- Ni2PdGe in P4/mmm: MACE-MPA-0 (machine-learned potential) elastic constant C44 95.94 GPa, Poisson's ratio (Hill average) 0.315, longitudinal speed of sound in a polycrystal 5.436 km/s, transverse speed of sound in a polycrystal 2.825 km/s, elastic Debye temperature 403.5 K
- In2Ga3P2Sb3 in R3m: HISS+SOC calculated smallest direct gap 0.154 eV
- V3Ag in Cmmm: r²SCAN (remark: without LO-TO splitting) top optical phonon 265 cm⁻¹
- MoZr2C3 in P3m1: OFR2 volume 15 Å³ per atom
- Nb4C2SeSTe2 in Cm, +1% (100) biaxial strain: r²SCAN+D3(BJ) energy relative to the unstrained cell 3.099 meV/atom, mean in-plane stress, positive in tension 2.769 GPa
- CsBiTe2 in R3m: GGA-PBEsol bulk modulus 27 GPa
- Mg2AlNbO6 in R3: r²SCAN elastic constant C13 109.7 GPa, elastic constant C33 328.5 GPa, elastic constant C44 101.4 GPa, Poisson's ratio (Hill average) 0.268, longitudinal speed of sound in a polycrystal 8.779 km/s, transverse speed of sound in a polycrystal 4.946 km/s
- Fe2PtPd in P4/mmm, +0.8% (001) biaxial strain: HLE17 net moment 1.7 μB per atom